Calculations on a neutral vacant Ag site (site 7 of 7) in Ag14GaSn (Amm2, No. 38) (32-atom simulation cell, with respect to the elemental phases) with SG4 (remark: doubtful: it includes the strain energy of another functional's geometry) yield an E_f of 1.05 eV. Calculations on P incorporated on the N sublattice in ZrTiN (Pmmn, No. 59) (on 1 of 8 sublattice sites) with HSE06 hybrid DFT yield an electronic DOS in a window of about ±0.4 eV centered on the Fermi energy of 0.475 states/eV per atom. With r2SCAN meta-GGA, we obtain for a 2D sheet of YPSe4 a lattice parameter a of 6.685 angstrom, a unit cell dimension b of 6.913 angstrom and a vertical height h between the lowest and highest atoms of 5.503 angstrom. With r2SCAN meta-GGA, we obtain for the (001) surface plane of Ra2AuO3 (Immm, No. 71) (thickness t = 13.4 Å) a ⟨d_NN⟩ of 2.320 angstrom, a z_max − z_min of the slab's atomic positions of 10.88 angstrom and a minimum distance between any two atoms of 2.056 angstrom. With r2SCAN meta-GGA, we obtain for the (001) surface plane of Ta6W5Al (Immm, No. 71) (thickness t = 13.6 Å) an electronic DOS in a window of about ±0.2 eV centered on the Fermi energy of 0.703 states/eV per atom. Calculations on Pb substituting for As in MgPd7Sb2As2 (C2/m) (1 in 8) with optB88-vdW (remark: doubtful: it includes the strain energy of another functional's geometry) yield a ΔE_sub of 0.70 eV. With DFT (PBEsol), we obtain for a neutral vacant O site in PuO (R-3m, No. 166) (28-atom simulation cell) a mean radial displacement of the defect's first coordination shell (positive outward) of 0.026 angstrom and a maximum host-atom displacement of 0.026 angstrom. With HSE06 hybrid DFT, we obtain for neutral C in an interstitial position in ThAsS (P4/nmm, No. 129) (24-atom simulation cell) an electronic DOS in a window of about ±0.4 eV centered on the Fermi energy of 0.207 states/eV per atom. With r2SCAN meta-GGA, we obtain for the neutral Os self-interstitial in BaOsCoO6 (P312, No. 149) (27-atom simulation cell) a M_tot per cell of 3 Bohr magnetons. With PBEsol+DMFT, we obtain for D022 VPd3 (I4/mmm, No. 139) (remark: not the ground state) a highest long-lived on-site d-electron moment in the paramagnetic (PM) phase of 0.935 Bohr magnetons, a maximum instantaneous local moment of a d shell of 2.151 Bohr magnetons and a quasiparticle mass enhancement factor m*/m_b of 1.714. With SevenNet-l3i5+D3(BJ) (machine-learned potential), we obtain for a neutral vacant Cd site (site 6 of 6) in ordered Cd0.75Zn0.25S (Pm, No. 6) (32-atom simulation cell, with respect to the elemental phases) an E_f of 3.27 eV. Calculations on BeZnSe2 (Pmn21) with PET-MAD-S 1.6 (machine-learned potential) yield a formation energy of -0.89 eV/atom. With r2SCAN meta-GGA, we obtain for Sn incorporated on the Sb sublattice in RbLi2SbBr6 (R-3, No. 148) (on 1 of 4 sublattice sites) a lattice parameter a of 6.932 angstrom, a lattice parameter c of 24.88 angstrom, a mean distance between the dopant and its 6 nearest neighbours of 2.786 angstrom and a change in cell volume per atom of -0.291 %. With PET-OMat-S (machine-learned potential), we obtain for neutral antisite As on the P sublattice (site 2 of 2) in In3PAsSb (Pmm2, No. 25) (24-atom simulation cell, with respect to the elemental phases) an E_f of -0.07 eV. With r2SCAN+SOC, we obtain for the (100) surface of AuCu8 (I4/mmm) (11.6 Å film) an electronic DOS in a window of about ±0.2 eV centered on the Fermi energy of 0.278 states/eV per atom. Calculations on 6R-tantalum disulphide with r2SCAN+rVV10 (remark: doubtful: a reported test of magnetic order or of stability may not show what is said of it) yield an electronic DOS in a window of about ±0.4 eV centered on the Fermi energy of 0.505 states/eV per atom.